DFT results

At the PBEsol on HSE06 geometries level, the Fe-Li pair (Fe_Ga–Liᵢ) in wurtzite gallium nitride (charge +1, spin 5/2, about Cs symmetry, nucleus: N with 3 Ga at 1.94 to 1.95 Å and 1 Fe at 1.97 Å, 1.97 Å from the atom with the most spin) shows an isotropic ¹⁴N hfcc of 4.56 MHz, a ¹⁴N anisotropic hyperfine constant b (A∥ = a + 2b) of 0.92 MHz, a quadrupolar coupling constant C_Q for nitrogen-14 of -0.66 MHz and a Voronoi spin population of the atom of 0.205 electrons.